Formula & Space group & Case & Method & Remark & Result \\
\hline
C4H8N10O8 & #2 & under biaxial strain of +0.8% in the (010) plane & r2SCAN+D3(BJ) & doubtful & directionally averaged hole effective mass (harmonic mean) 7.702 mₑ \\
B4SbAsP2 & #6 & - & TASK & - & directionally averaged hole effective mass (harmonic mean) 0.290 mₑ \\
BeMg2SSe2 & Imm2 & - & GGA-PBEsol & doubtful & directionally averaged hole effective mass (harmonic mean) 0.516 mₑ \\
Al2Se5 & #12 & external pressure of 3 GPa & rVV10 & - & directionally averaged hole effective mass (harmonic mean) 0.849 mₑ \\
Mg4ZnTe5 & R3m & - & GGA-PBEsol & - & directionally averaged hole effective mass (harmonic mean) 0.354 mₑ; GH 13.09 GPa; isotropic Young's modulus in the Voigt–Reuss–Hill (VRH) scheme 35.27 GPa; C11 59.09 GPa; C12 28.88 GPa \\
PbB2SnO6 & #148 & - & LAK & - & directionally averaged hole effective mass (harmonic mean) 1.936 mₑ \\
Sr3V2O8 & C2 & - & GGA-PBEsol & doubtful & directionally averaged hole effective mass (harmonic mean) 2.100 mₑ \\
Al4CO4 (aluminium tetraoxycarbide) & #36 & uniaxial strain ∥ [001]: +1.5%, transverse dimensions constant & GGA-PBEsol & doubtful & directionally averaged hole effective mass (harmonic mean) 5.887 mₑ \\
ordered CdS0.75Te0.25 & #6 & - & GGA-PBEsol & - & directionally averaged hole effective mass (harmonic mean) 0.206 mₑ; GH 15.76 GPa; isotropic Young's modulus in the Voigt–Reuss–Hill (VRH) scheme 43.09 GPa; νH 0.368; longitudinal acoustic velocity (polycrystalline average) 3.801 km s⁻¹ \\
C4H12F4O2Se2Sn2 & #2 & +1.2% strain applied along the [100] axis & rVV10 & - & directionally averaged hole effective mass (harmonic mean) 2.521 mₑ; elastic strain energy 0.068 meV/atom; uniaxial stress σ (positive in tension) 0.149 GPa \\
Zn3PbCd6S2Te8 & P1 & - & r2SCAN meta-GGA & - & directionally averaged hole effective mass (harmonic mean) 1.494 mₑ \\
CsH (caesium hydride) & #221 & under biaxial strain of +3% in the (111) plane & r2SCAN meta-GGA & - & directionally averaged hole effective mass (harmonic mean) 0.531 mₑ; elastic strain energy 3.133 meV/atom; average in-plane normal stress (+ tensile, − compressive) 0.626 GPa \\
OCl2 & #141 & external pressure of 0.5 GPa & rev-vdW-DF2 & doubtful & directionally averaged hole effective mass (harmonic mean) 1.754 mₑ \\
wurtz-stannite GaCd2AgS4 & - & - & TASK & - & directionally averaged hole effective mass (harmonic mean) 0.722 mₑ \\
Cu2ZnY2S5 & Cm & - & GGA-PBEsol & doubtful & directionally averaged hole effective mass (harmonic mean) 1.106 mₑ \\
Au2CaSiSe4 & #23 & - & optB88-vdW & - & directionally averaged hole effective mass (harmonic mean) 0.579 mₑ \\